Cd3Hg5S8 (space group P3m1, #156) by Stillinger-Weber (force field) -> frequency of the lowest Γ-point optical mode (negative values denote imaginary frequencies) 24.07 cm⁻¹
TaSbO5 (space group Cmmm, #65) by PET-OMAD-S (machine-learned potential) -> frequency of the lowest Γ-point optical mode (negative values denote imaginary frequencies) -155.8 cm⁻¹
CoRuPt2Ni4 (space group Pmmm) by SevenNet-l3i5 (machine-learned potential) -> frequency of the lowest Γ-point optical mode (negative values denote imaginary frequencies) 79.84 cm⁻¹
Fe2Co3Ni3 (space group Pmc21, #26) by EAM (force field) -> frequency of the lowest Γ-point optical mode (negative values denote imaginary frequencies) 56.72 cm⁻¹
Ga2PCl (space group R-3m) by PET-OMAD-S (machine-learned potential) -> frequency of the lowest Γ-point optical mode (negative values denote imaginary frequencies) 55.50 cm⁻¹
InGa3As4 (space group Amm2, #38) by r2SCAN meta-GGA -> frequency of the lowest Γ-point optical mode (negative values denote imaginary frequencies) 49.05 cm⁻¹
CeB6 (space group Pm-3m, #221), under uniaxial strain of +1% in the [111] direction by r2SCAN meta-GGA -> frequency of the lowest Γ-point optical mode (negative values denote imaginary frequencies) 172.1 cm⁻¹
GaAl2Sb3 (space group P3m1, #156), pressure: 4 GPa by PET-OMat-S (machine-learned potential) -> frequency of the lowest Γ-point optical mode (negative values denote imaginary frequencies) 38.28 cm⁻¹
fluorite-type CoSi2 (space group Fm-3m, #225), (001) biaxial strain, ε = -4.5% by AM05 -> frequency of the lowest Γ-point optical mode (negative values denote imaginary frequencies) 313.2 cm⁻¹
HfTa3C4 (space group Pm-3m, #221) by DFT (PBE) -> frequency of the lowest Γ-point optical mode (negative values denote imaginary frequencies) 147.5 cm⁻¹
Mg4CuGaO6 (space group P2/m, #10) by SevenNet-l3i5 (machine-learned potential) -> frequency of the lowest Γ-point optical mode (negative values denote imaginary frequencies) 54.60 cm⁻¹
Sn2PtS6 (space group P-3m1, #164) by DFT-LDA -> frequency of the lowest Γ-point optical mode (negative values denote imaginary frequencies) 35.83 cm⁻¹
cassiterite (SnO2), applied [100]–[001] shear of +0.75% by PBE+SOC -> frequency of the lowest Γ-point optical mode (negative values denote imaginary frequencies) 109.4 cm⁻¹
KNi2Se2 (space group I4/mmm, #139) by PET-MAD-S 1.6 (machine-learned potential) -> frequency of the lowest Γ-point optical mode (negative values denote imaginary frequencies) -33.94 cm⁻¹
MoAg (space group Cmmm, #65) by PET-MAD-S 1.6 (machine-learned potential) -> frequency of the lowest Γ-point optical mode (negative values denote imaginary frequencies) 57.25 cm⁻¹
Cd2SSe (space group P3m1, #156), under biaxial strain of +3% in the (11-20) plane, other dimensions fixed by DFT (PBE) -> frequency of the lowest Γ-point optical mode (negative values denote imaginary frequencies) 39.23 cm⁻¹
CdZnTe2 (space group P3m1, #156), under biaxial strain of +1% in the (0001) plane, other dimensions fixed by bond-order (force field) -> frequency of the lowest Γ-point optical mode (negative values denote imaginary frequencies) 62.14 cm⁻¹
LiCaGaAs2 (space group P3m1), -3.6% biaxial strain in the (0001) plane, other dimensions held by DFT (PBEsol) -> frequency of the lowest Γ-point optical mode (negative values denote imaginary frequencies) 88.37 cm⁻¹
ZnO, under uniaxial strain of -1% in the [1-100] direction by DFT-LDA -> frequency of the lowest Γ-point optical mode (negative values denote imaginary frequencies) 88.70 cm⁻¹
PtPd7Si4 (space group Pmm2, #25) by SevenNet-0 (machine-learned potential) -> frequency of the lowest Γ-point optical mode (negative values denote imaginary frequencies) -55.64 cm⁻¹
δ-TiCu (space group P4/mmm), +1.2% uniaxial strain along [100] by DFT (PBEsol) -> frequency of the lowest Γ-point optical mode (negative values denote imaginary frequencies) 201.8 cm⁻¹
PbAlS2F (space group P4/mmm, #123), applied [001]–[100] shear of +4.5% by PBE+D3 (remark: doubtful) -> frequency of the lowest Γ-point optical mode (negative values denote imaginary frequencies) -43.74 cm⁻¹
β-Ge3N4 by DFT (PBEsol) -> frequency of the lowest Γ-point optical mode (negative values denote imaginary frequencies) 105.4 cm⁻¹
GaAlSb2 (space group R3m, #160), under uniaxial strain of -2.25% in the [0001] direction by DFT (PBEsol) -> frequency of the lowest Γ-point optical mode (negative values denote imaginary frequencies) 40.47 cm⁻¹
KInPI (space group R3m, #160) by PET-OMat-S (machine-learned potential) -> frequency of the lowest Γ-point optical mode (negative values denote imaginary frequencies) 16.79 cm⁻¹
ZnSiN2 (space group R3m, #160) by SevenNet-0 (machine-learned potential) -> frequency of the lowest Γ-point optical mode (negative values denote imaginary frequencies) 164.1 cm⁻¹
ZrS2, 2D form, +0.75% uniaxial strain along the shortest lattice vector by PET-MAD-S 1.6 (machine-learned potential) -> frequency of the lowest Γ-point optical mode (negative values denote imaginary frequencies) 162.3 cm⁻¹
RuAgCuIn (space group Pmmm) by SevenNet-0 (machine-learned potential) -> frequency of the lowest Γ-point optical mode (negative values denote imaginary frequencies) 99.44 cm⁻¹
NiAs-type BaO, (0001) biaxial strain, ε = +1% by DFT (PBE) -> frequency of the lowest Γ-point optical mode (negative values denote imaginary frequencies) 71.76 cm⁻¹, direction-averaged optical dielectric constant 4.474, long-wavelength refractive index n_∞ averaged over polarisation directions 2.115, Δn (n_e − n_o) 0.048; vs expt.: unstrained BaO (Fm-3m): electronic permittivity = 3.9 (square of refractive index), refractive index = 1.98 (at 589 nm, made by fusion)
AlAu (space group R-3m, #166) by SevenNet-0 (machine-learned potential) -> frequency of the lowest Γ-point optical mode (negative values denote imaginary frequencies) 146.3 cm⁻¹
VAlB4 (space group Pmmm, #47) by MACE-MPA-0 (machine-learned potential) -> frequency of the lowest Γ-point optical mode (negative values denote imaginary frequencies) 158.6 cm⁻¹
SnGe (space group Fmmm), +2.25% shear strain between [010] and [100] by DFT (PBE) -> frequency of the lowest Γ-point optical mode (negative values denote imaginary frequencies) 32.01 cm⁻¹